compound & symmetry & functional & density of states within about 0.4 eV of the Fermi level [states/eV per atom] \\
\hline
intermetallic ScZr2Zn3 & P4/mmm & vdW-DF-cx & 0.777 \\